Computed values

ordered Hf<sub>0.5</sub>Zr<sub>0.5</sub>O<sub>2</sub> (Cmmm) (at 4 GPa) was studied in PBEsol, where its lowest optical phonon at the zone centre (negative if imaginary) equals 95.81 cm⁻¹, its mean electronic relative permittivity equals 4.935 and its long-wavelength refractive index (mean over directions) equals 2.221.
Within optB88-vdW, Zn3As2 (Pn-3m) (on the lattice of Zn3P2) is found to have a density of states within about 0.2 eV of the Fermi level of 0.147 states/eV per atom.